Calculated properties

pair of neutral K and Au atoms in vacuum, lowest electronic state found, head-on collision, by centre-of-mass energy
functional: scalar-relativistic LDA
remark: not checked against measurements
closest-approach distance at 1 eV: 1.885 Å
closest-approach distance at 3 eV: 1.786 Å
closest-approach distance at 10 eV: 1.593 Å
closest-approach distance at 30 eV: 1.364 Å
closest-approach distance at 100 eV: 1.093 Å
closest-approach distance at 300 eV: 0.856 Å

pair of neutral Be and Ni atoms in vacuum, lowest electronic state found, head-on collision, by centre-of-mass energy
functional: scalar-relativistic LDA
remark: not checked against measurements
closest-approach distance at 1 eV: 1.255 Å
closest-approach distance at 3 eV: 1.180 Å
closest-approach distance at 10 eV: 1.029 Å
closest-approach distance at 30 eV: 0.850 Å
closest-approach distance at 100 eV: 0.649 Å
closest-approach distance at 300 eV: 0.4643 Å